First-principles data

In2ScAg3Se6 in C2/m, no. 12 by HSE06 -> energy of mixing from AgScSe2 and AgInSe2 in the R-3m structure 15.62 meV/atom